Al3Mn (Pm-3m); DFT-PBEsol; lowest optical phonon at the zone centre (negative if imaginary) 203.7 cm⁻¹
InCuF4 (Cmmm), +5.4% shear deformation between [010] and [100]; DFT-r2SCAN; largest spin moment on one atom 0.149 μB